Q: What does hybrid DFT (HSE06) give for vanadium on the gallium site in GaSb?
A: The r<sub>min</sub>(V–Sb), charge state q = -1 is 2.66 Å and the off-center displacement of V (charge state -1) is 0.11 Å.